Calculated properties

In6GaBi2, (001) film, about 8 Å thick (on the ordered crystal's own axes); BLYP; E_vac − E_F 3.3 eV
Ni3 Ta1, (0001)-oriented film, about 13 Å thick, with Cu for the outermost Ni; BEEF-vdW; E_vac − E_F 4.7 eV
Ta2Rh3 (space group Fdd2); r2SCAN; D(E) averaged from about 0.4 eV below to about 0.4 eV above E_F 0.610 states/eV per atom
CdHg4Zn2Te7 (space group Imm2), Se substituting for Te (site 3 of 7), 1 in 14; HSE06 (remark: doubtful: it includes the strain energy of another functional's geometry); energy of substitution -0.2 eV
rhombohedral Ag1 F6 Re1 (space group R-3), neutral native fluorine interstitial, 32-atom cell, from the pure elements; SevenNet-0 (machine-learned potential); E_f -1.8 eV
hexagonal Au3 Co2 Ti3 (10-10) (space group P-62m), 11.8 Å film; HSE06; E_vac − E_F 4.0 eV
FrCdI3 (space group C2/m), (001) surface, 12.2 Å film; MS1 (remark: doubtful: it includes the strain energy of another functional's geometry); surface formation energy 0.0 J/m2
orthorhombic Al3 Co1 Cu2 Sc2 Zr1 (010) (space group Amm2), 22.6 Å film; LDA (remark: doubtful: it includes the strain energy of another functional's geometry); surface formation energy 1.7 J/m2
palladium monoselenide, (11-20)-oriented film, about 11 Å thick, with S for the outermost Se; optB88-vdW; E_vac − E_F 5.7 eV
monoclinic Be5 S8 Te2 Zn5 (space group Cm), copper replacing zinc (site 3 of 5), 1 in 10; r2SCAN; energy of substitution 1.0 eV
tetragonal Cr2 W3 (space group P4/mmm); TM; D(E) averaged from about 0.2 eV below to about 0.2 eV above E_F 0.546 states/eV per atom
trigonal ordered Rb0.5K2.5As (11-20) (space group P3m1), 5.8 Å film; HSEsol (remark: doubtful: it includes the strain energy of another functional's geometry); surface formation energy 0.2 J/m2
orthorhombic Cu2 Mn1 Zn2 Zr1 (space group Imm2); r2SCAN; bulk modulus B_0 124 GPa
tetragonal O1 Sc2 Sn2 Ti2 (space group I4/mmm), neutral interstitial nitrogen, 35-atom cell; r2SCAN; D(E) averaged from about 0.4 eV below to about 0.4 eV above E_F 0.740 states/eV per atom
orthorhombic P1 Te29 Zr6 (space group Amm2); r2SCAN+D3(BJ); lattice constant a 13.55 Å; cell length b 11.97 Å; c lattice constant 14.83 Å
In4PAsBiSb (space group Pm); PBEsol; atomic volume 31 Å^3/atom
NbRu6Al5 (space group Immm), (001) surface, 19.1 Å film; r2SCAN; calculated band gap 0.0 eV
orthorhombic Pt4 Si4 Ti3 (space group Immm); HSE06; D(E) averaged from about 0.4 eV below to about 0.4 eV above E_F 0.255 states/eV per atom
LiMgInO3 (space group Imm2), (010) surface, 10.7 Å film; HSE06; EA 2.5 eV
trigonal Al3 Ni1 Pt1 (space group P3m1), iron replacing platinum, 1 in 6; optB88-vdW (remark: doubtful: it includes the strain energy of another functional's geometry); energy of substitution 2.0 eV
orthorhombic Ba1 Ir1 P1 (001) (space group Cmce), 11.5 Å film; r2SCAN; E_vac − E_F 3.8 eV
cubic Cu1 Pt1 Ta1 Zn1 (110) (space group F-43m), 4.3 Å film; AM05; D(E) averaged from about 0.2 eV below to about 0.2 eV above E_F 0.775 states/eV per atom
K2LiBP2 (space group C2/m); SOGGA; atomic volume 24 Å^3/atom
Sr2Cu2SSeF2 (space group P4mm); AM05; m_e* 0.27 m0
AgCuGeSe3 (space group Cc); r2SCAN; shortest interatomic contact 2.340 Å
rhombohedral Ca1 Nb1 O3 (space group R3c); PBEsol; frequency of the lowest Γ-point optical mode (negative values denote imaginary frequencies) 107.0 1/cm
Au1 Co1 Sn4, (10-10)-oriented film, about 8 Å thick ({211} on the underlying cubic axes); HSE06; calculated band gap 0.0 eV
rhombohedral Hf1 N4 Nb1 Zr2 (11-20) (space group R3m), 6.4 Å film; MACE-MPA-0 (machine-learned potential); surface formation energy 2.2 J/m2
monoclinic Cd1 Mg1 S3 Zn1 (space group Cm), gallium replacing cadmium, 16.7% Ga; EV93 (remark: doubtful: the moment doesn't fit the electron count, so bands are partly filled on this k-mesh); net spin magnetic moment per cell 0.888 Bohr magnetons; highest spin moment of any atom 0.301 Bohr magnetons
monoclinic O5 Ru2 (space group C2/m); r2SCAN; D(E) averaged from about 0.4 eV below to about 0.4 eV above E_F 0.446 states/eV per atom
Li2SrAg2P2 (space group R-3m), (10-11) surface, 11.0 Å film; rev-vdW-DF2; EA 3.5 eV
L12 TiPt3 (space group Pm-3m), silicon replacing platinum, 1 in 24; OFR2 (remark: doubtful); D(E) averaged from about 0.4 eV below to about 0.4 eV above E_F 0.918 states/eV per atom